First-principles data

- Ga2AlBN4 in P-42m: r²SCAN+D4 (remark: doubtful: it includes the strain energy of another functional's geometry) formation energy -0.94 eV atom⁻¹
- MgAgP in F-43m, cubic: PBEsol formation energy -0.19 eV atom⁻¹
- RuCu2Al in F-43m, cubic: PBEsol formation energy -0.14 eV atom⁻¹
- RhCuIn2 in P4/mmm, tetragonal: LDA (remark: doubtful: it includes the strain energy of another functional's geometry) formation energy -0.17 eV atom⁻¹
- Rh2CuAl in P4/mmm, tetragonal: LDA formation energy -0.52 eV atom⁻¹
- AlIn2N2P in I-4m2, tetragonal: r²SCAN formation energy -0.45 eV atom⁻¹
- Pb2SnSe2Te in I4/mmm, tetragonal: PET-MAD-S 1.6 (machine-learned potential) formation energy -0.54 eV atom⁻¹
- LaRuSi3 in I4mm, tetragonal: PET-MAD-S 1.6 (machine-learned potential) formation energy -0.72 eV atom⁻¹
- Sc4CuAu3 in Im-3m, cubic: PET-MAD-S 1.6 (machine-learned potential) formation energy -0.71 eV atom⁻¹
- ZrTiHf2N4 in I-4m2, tetragonal: PBEsol formation energy -1.87 eV atom⁻¹
- NaSnP in P63mc, hexagonal: PBEsol formation energy -0.31 eV atom⁻¹
- TaTiC in P3m1: r²SCAN formation energy -0.72 eV atom⁻¹
- HfTi3H8 in I4/mmm: LDA formation energy -0.78 eV atom⁻¹
- HfVGe2 in P4/mmm: r²SCAN (remark: not the ground state; doubtful) formation energy -0.23 eV atom⁻¹
- LaAlGe in I41md, tetragonal: PBE+D3(BJ) formation energy -0.74 eV atom⁻¹
- TiNbCu2 in Pmmm, orthorhombic: PET-OMat-S (machine-learned potential) formation energy 0.02 eV atom⁻¹
- anatase TiO2 in I41/amd, tetragonal: PBE (remark: doubtful: it includes the strain energy of another functional's geometry) formation energy -3.05 eV atom⁻¹; vs experiment: formation enthalpy -223 kcal/mol (anatase)
- MgBe2P2 in P-3m1, trigonal: optB88-vdW formation energy -0.58 eV atom⁻¹
- NaAlSi in P4/nmm: PBE formation energy -0.11 eV atom⁻¹
- WRuRhAl in P4mm, tetragonal: PBEsol formation energy -0.47 eV atom⁻¹
- CdHgSe2 in P-4m2: r²SCAN+SOC (remark: doubtful: it includes the strain energy of another functional's geometry) formation energy -0.50 eV atom⁻¹
- Al3PN2 in P3m1, trigonal: PET-OMAD-S (machine-learned potential) formation energy -0.90 eV atom⁻¹
- CdSe in Fm-3m: AM05 formation energy -0.49 eV atom⁻¹; vs experiment: CdSe (P63mc): formation enthalpy -32.6 kcal/mol (300 K)
- KAlSi in F-43m, cubic: PBEsol formation energy 0.36 eV atom⁻¹